{"formula": "W3Ge", "sg": "Pm-3n", "xc": "r2SCAN", "electronic density of states near the Fermi level (within about 0.4 eV) [states/eV per atom]": 0.443}
{"formula": "TaMnNi2", "sg": "I4/mmm, No. 139", "xc": "r²SCAN-L", "electronic density of states near the Fermi level (within about 0.4 eV) [states/eV per atom]": 0.684, "spin polarization around the Fermi energy [%]": -36.63, "highest spin moment of any atom [μB]": 2.492}
{"formula": "Zr3Sn", "sg": "P63/mmc, No. 194", "xc": "r²SCAN-L", "electronic density of states near the Fermi level (within about 0.4 eV) [states/eV per atom]": 0.963}
{"formula": "Pt2In3Ga", "sg": "Pn-3m", "xc": "mBEEF", "remark": "doubtful", "electronic density of states near the Fermi level (within about 0.4 eV) [states/eV per atom]": 0.341}